Calculated properties

rev-vdW-DF2 predicts that the Langmuir–Hinshelwood step MoF6* + Si* → MoF5* + SiF* on the (110) surface of Mo precovered with 10.7 Si per nm² (slab cell with a surface area of 1.12 nm²) (remark: this method missed its lab check on clean surfaces' barriers; the surface itself rearranges; an adsorbed state may be short-lived; only an estimate, as no saddle converged; further bonds break past the saddle) has an activation barrier with respect to the separately adsorbed reactants of 0.55 eV. RPBE//rev-vdW-DF2 predicts that the reaction Ru(Me-amd)2* + O* → Ru(Me-amd)* + CH3NC(CH3)(O)NCH3* on Ru(0001) (Me-amd: N,N'-dimethylacetamidinate) (remark: the saddle is only one stage's, and another may be higher; the barrier may be too low, as DFT didn't follow the whole path; DFT didn't follow the whole path) has an activation barrier with respect to the separately adsorbed reactants of 1.84 eV.